Calculated properties

r2SCAN + T-matrix and Boltzmann transport gives a tungsten interstitial (W_i) in 4H-SiC (4H polytype, neutral, averaged over directions) (remark: this method missed its lab check) a lattice thermal conductivity at 300 K (1e17 defects/cm³) of 422 W/(m K), a lattice thermal conductivity at 300 K (1e18 defects/cm³) of 378 W/(m K), a lattice thermal conductivity at 300 K (1e19 defects/cm³) of 252 W/(m K) and a lattice thermal conductivity at 300 K (1e20 defects/cm³) of 100 W/(m K). PBEsol gives Hf-alloyed SrTiO3 perovskite with 1 Hf on the Ti sublattice per 4 formula units ((001) film clamped to the lattice of LaNiO3, space group P4, pseudocubic axes a ≤ b, single domain at 0 K and fixed strain) (remark: the same calculation in r2SCAN+rVV10 missed its lab check; for one orientation of the dopants; the cell is polar, so this may be a frozen ferroelectric's response; omits the quantum motion that keeps real SrTiO3 non-polar) a mean static permittivity of 52.9, a static permittivity normal to the film of 42.1, a static permittivity along a of 58.3, a static permittivity along b of 58.3 and a static permittivity along c of 42.1. RPBE//rev-vdW-DF2 predicts that NH3 adsorbed on Ru(0001) precovered with 1.3 dmbd per nm² (1.59 nm² cell, dmbd: 2,3-dimethylbutadiene) (remark: the same calculation in rev-vdW-DF2 missed its lab check on clean surfaces; the clean surface's cell may differ in width) has a change in adsorption energy from the clean surface (positive if weaker) of 0.16 eV. r2SCAN+rVV10 predicts that the etch step (*O)3Ge(OH) + HF(g) + H2O(g) → (*O)3GeF + H2O(g) + H2O(g) (HF replacing OH, with H2O as the proton's relay; Ge in place of the reacting Si atom) on α-cristobalite SiO2 cut along the (101) plane and hydroxylated to 4.9 Q³ Si–OH groups per nm² (1.63 nm² cell) (remark: this method missed its lab check on barriers; a lower path may exist) has an activation barrier (from the adsorbed state) of 0.66 eV, a transition-state energy (relative to the separated reactants) of -0.70 eV, a reverse barrier (from the adsorbed products) of 0.50 eV and an overall barrier (largest rise from any state to a later one, desorption included) of 1.27 eV. harmonic transition-state theory on r2SCAN+rVV10//rev-vdW-DF2 predicts that the reaction dmap* → CH3N(CH2)CH2CH(CH3)O* + H* on Ni(111) (dmap: 1-dimethylamino-2-propoxide) (remark: the same calculation in rev-vdW-DF2 missed its lab check on barriers) has a log10 of the forward rate constant in s⁻¹ (200 °C) of 4.9, a log10 of the forward rate constant in s⁻¹ (300 °C) of 6.3, a log10 of the forward rate constant in s⁻¹ (400 °C) of 7.3 and a log10 of the backward rate constant in s⁻¹ (300 °C, per site at unit coverages) of 6.2. r2SCAN+rVV10//rev-vdW-DF2 gives the reaction MoO2Cl2* → MoO2Cl* + Cl* on Mo/N-terminated β-Mo2N(001) (remark: this method puts whole depositions too far uphill) a reaction energy (each species adsorbed separately) of 0.40 eV. r2SCAN with spin–orbit coupling + Boltzmann transport with a constant mean free path gives Ga9Pt2Y3 [#71] (r2SCAN structure, axes a < b < c) (remark: not checked against measurements) a transverse orbital magnetoresistance Δρ/ρ (averaged over three axes, with field times mean free path at 100 T nm) of 1.8 %, a transverse orbital magnetoresistance Δρ/ρ (averaged over three axes, with field times mean free path at 1000 T nm) of 50 %, a longitudinal orbital magnetoresistance Δρ/ρ (averaged over three axes, with field times mean free path at 100 T nm) of 0.77 % and a longitudinal orbital magnetoresistance Δρ/ρ (averaged over three axes, with field times mean free path at 1000 T nm) of 16 %. transition-state theory on HSE06-D3(BJ)//r2SCAN+rVV10 gives the reaction O-H* + HfCl4 → O-HfCl3* + HCl at a full inhibitor layer of trimethoxy(propyl)silane (bound by Si(nPr)(OMe)3 + H* → SiC5H13O2* + CH4O; 2.0 per nm²), less one molecule per cell, on amorphous TiO2 film surface with an areal OH density of 4.1/nm² (1.46 nm² cell, gas at 10 Pa) (remark: not checked against measurements; an unconfirmed saddle; one patch of a glass that a learned potential made; with estimated vibrations) a log10 of the net rate per site in s⁻¹, ignoring competing reactions (150 °C) of 2.4, a log10 of the net rate per site in s⁻¹, ignoring competing reactions (250 °C) of 4.0 and a log10 of the net rate per site in s⁻¹, ignoring competing reactions (350 °C) of 4.1.